1. monoclinic HfO2 (P21/c), La on Hf's site next to N on O's site, charge -1, spin 1/2, on the O site with 4 Hf at a mean 2.20 Å, about C1 symmetry, nucleus: Hf with 6 O at 2.05 to 2.24 Å and 1 N at 2.24 Å, 2.24 Å from the atom with the most spin: HSE06 (remark: this charge is never the stable one; the isotropic part lacks core polarization) hafnium-177 hyperfine interaction tensor eigenvalue closest to zero -16.7 MHz, ¹⁷⁷Hf principal hyperfine coupling constant (middle by magnitude) -17.4 MHz, ¹⁷⁷Hf A-tensor eigenvalue of largest magnitude -19.8 MHz